* AuHfNi4 (F-43m): SevenNet-l3i5 (machine-learned potential) modulus of rigidity (Hill average) 60.33 GPa, isotropic Young's modulus in the Voigt–Reuss–Hill (VRH) scheme 165.5 GPa, second-order elastic constant C11 276.0 GPa, second-order elastic constant C12 184.8 GPa, second-order elastic constant C44 72.77 GPa, Voigt-Reuss-Hill Poisson ratio ν_VRH 0.372